First-principles data

## the reaction TaI4* → TaI3* + I* on Si-terminated TaSi2(10-12)
r2SCAN+rVV10//rev-vdW-DF2 results
remark: the same calculation in rev-vdW-DF2 missed its lab check
barrier height from the adsorbed reactant to the transition state: 0.01 eV

## clean Si(111)-2×2 with adatoms, band of the symmetric Si-H stretch of SiH3 bonded to Si (2 modes per cell) at the reacting site after the step Si2H6(g) → SiH3* + SiH3* (at an adatom and the nearest rest atom (bare Si and bare Si)), 1.5 nm² surface cell
rev-vdW-DF2 results
remark: the product may have lower forms
average length of the bonds undergoing the stretching vibration: 1.497 Å

## O vacancy near an interface of the HfO$_{2}$/SiO$_{2}$/Si(001) stack, lower Si(001) face, interface 4 with a-SiO$_{2}$, site 0.9 Å into the SiO$_{2}$, bonded to 2 Si
DFT-HSE06 results
remark: one site in one model
total spin magnetization in charge state 0: 0.00 μB
minimum Si–Si distance across the vacancy (q = 0): 2.47 Å

## Mo solute at the (11$\bar{2}$3)[1$\bar{1}$00] STGB in hcp Ru, substitutional at Ru site, 1.21 solute atoms/nm²
r2SCAN + Landauer transport results
remark: this method missed its lab check on pure metals' clean boundaries; may not be converged
additional specific resistance due to the solute: -0.005 fΩ m²
area-normalized resistance: 0.645 fΩ m²
average reflection probability R: 52.9 %
areal Landauer conductance: 0.8205 ×10¹⁵ S/m²

## a-Al$_{2}$O$_{3}$ slab with 7.2 surface OH per nm², H2 adsorbed on a full inhibitor layer of acetylacetone (enol) (bound by Hacac + OH* → C5H7O2* + H2O; 3.6 per nm²), surface cell area 1.11 nm²
transition-state theory on optB88-vdW//r2SCAN+rVV10 results
remark: r2SCAN+rVV10 missed its lab check on layers' densities and losses; one patch of a glass that a learned potential made; the slab has a lower form
log10 k$_{des}$ (k$_{des}$ in s⁻¹) for desorption of the intact molecule at 150 °C: 12.6
log10 k$_{des}$ (k$_{des}$ in s⁻¹) for desorption of the intact molecule at 250 °C: 12.8
log10 k$_{des}$ (k$_{des}$ in s⁻¹) for desorption of the intact molecule at 350 °C: 12.9
log10 k$_{des}$ (k$_{des}$ in s⁻¹) for desorption of the intact molecule at 450 °C: 13.0

## gas-phase protolysis Ir(EtCp)(cod) + HCOOH → Ir(HCOO)(cod) + EtCpH, EtCpH: 1-ethylcyclopentadiene, cod: 1,5-cyclooctadiene
transition-state theory with Eckart tunneling on ωB97M-V//ωB97X-D3(BJ) results
remark: this method missed its lab check on rates
log10 k$_{HPL}$ at 100 °C (k in cm³/molecule/s): -30.8
log10 k$_{HPL}$ at 200 °C (k in cm³/molecule/s): -27.6
log10 k$_{HPL}$ at 300 °C (k in cm³/molecule/s): -25.4
log10 k$_{HPL}$ at 400 °C (k in cm³/molecule/s): -23.9

## bilayer of WSSe (S-W-Se from the bottom) on WSSe (Se-W-S from the bottom) in AbA AbA stacking, anion positions in capital letters, lowest atomic plane first
optB86b-vdW results
remark: not checked against measurements; sensitive to the choice of valence shells
total energy minus that of the AbA BcB stacking sequence: 72.37 meV per unit cell
vertical distance between the nearest atomic planes of adjacent layers: 3.641 Å

## In-Ga-Zn oxide (amorphous, 1:3:6 metal atomic ratio), O atom (bonded to 1 In and 2 Ga; 2.60 Å from the defect) at interstitial H (charge -1; as H on metal; nearest metals Zn at 1.6 Å, Zn at 1.7 Å, Ga at 2.3 Å, Zn at 2.8 Å and In at 3.1 Å)
LAK on r2SCAN geometries results
remark: such values missed their lab check; a learned potential made the glass; usually not the lowest form at this charge
oxygen-17 quadrupolar coupling C_Q: 5.02 MHz